Calculated properties

crystal  symmetry  case  theory  remark  vacuum work function [eV]
LaYGa2  P4/mmm  (110) surface, 10.2 Å film  optPBE-vdW  -  3.30
PdZn3  Pm-3m  (111) surface, 6.6 Å film  HSE06  doubtful  4.64
V5Cr  P63/mmc  (10-10) surface, 8.5 Å film  HSE12s  -  4.06
IrPdSi2  P21/m  (010) surface plane, 10.5 Å film  HISS  -  4.81
ScNbB3  Cmcm  (001) surface, 9.3 Å film  r2SCAN  -  3.79
Ni2SnSb  P-6m2  (11-20) surface plane, 5.9 Å film  HSE12s  -  4.51
Ta2Ni3Zn  P63/mmc  (10-10) surface plane, 12.6 Å film  AM05  -  4.03
TiGaAl  I41/amd  (001) surface plane, 6.0 Å film  r2SCAN+SOC  -  4.33
Mg2NiAg  Fm-3m  (110) surface plane, 11.1 Å film  HSE06  -  4.00
Zn3Al  R-3m  (11-20) surface plane, 7.0 Å film  PBEsol  -  4.22
Y4Ga2N  -  (001)-cut slab, about 15 Å thick (on the ordered crystal's own axes)  HSE06  -  2.82
Au2Sn  I4/mmm  (101) surface plane, 13.6 Å film  HSE12s  -  4.40